According to r²SCAN, B at a substitutional site adjacent to interstitial Li in Si (charge 0, C3v symmetry) has a B–Si separation averaged over 4 neighbours of the defect's boron atom (64-site supercell, single-k-point sampling) of 2.130 angstrom, a bond length r(Li–B) at the defect centre (64-site cell, one-point Brillouin-zone sampling) of 2.213 angstrom and a net μ_spin of 0 μ_B.